crystal, symmetry, system, method, remark, net magnetic moment μ [Bohr magnetons per atom]
SnFe3Se2, "P63/mmc, hexagonal", in the unit cell of Fe3SnTe2, DFT-LDA, -, 1.05
Fe2AgSbTe4, "I-42m, tetragonal", -, PBEsol+SOC, not the ground state, 0.79
Fe7CoB4, "Amm2, orthorhombic", external pressure of 6 GPa, DFT (PBEsol), -, 0.97
Co2FeHf3, "P4/mmm, tetragonal", -, optB88-vdW, doubtful, 0.14